When Sm5Pt2Bi (space group I4/mcm) is calculated with r2SCAN (remark: 4f moments left out), the net moment is 0.00 μB/atom.
We ran r2SCAN on Sc9Co3Ga4 (space group Pm-3m) and found that its net moment is 0.09 μB/atom.
We ran r2SCAN+rVV10 on BeSnP2 (space group P-3m1) and found that its net moment is 0.00 μB/atom.
We ran r2SCAN+rVV10 on RhPt2 (space group Cmcm) (remark: the magnetic order is undecided) and found that its net moment is 0.49 μB/atom.
When PbZn5S6 (space group C2/m) is calculated with r2SCAN+rVV10, the net moment is 0.00 μB/atom.
When Zr6Zn23Si (space group Fm-3m) is calculated with r2SCAN, the net moment is 0.00 μB/atom.
When Ti8AlSi3 (space group P422) is calculated with r2SCAN, the net moment is 0.00 μB/atom.
When Ca4Ga7AlO16 (space group Pm) is calculated with r2SCAN, the net moment is 0.00 μB/atom.